{"formula": "C9H6BrClS", "sg": "P21/c, No. 14", "xc": "r2SCAN+rVV10 shifted to the HSE06 gap", "n(0)": 1.93, "ε∞": 3.71, "optical constant n at 589 nm": 2.00, "optical birefringence (λ → ∞)": 0.254, "double refraction for 589 nm light": 0.302, "V-number": 16}
{"formula": "In5RhY", "sg": "P4/mmm, No. 123", "xc": "r2SCAN", "free-carrier plasma energy without interband screening [eV]": 4.89, "smallest principal Drude plasma energy ħω_p [eV]": 4.14, "lowest plasmon energy [eV]": 12.37, "LSPR quality factor −ε′/ε″ (λ = 633 nm)": 0.05, "absorptance averaged over the solar spectrum in the opaque limit [%]": 39, "luminous transmittance T_lum for a 10 nm thin film [%]": 18}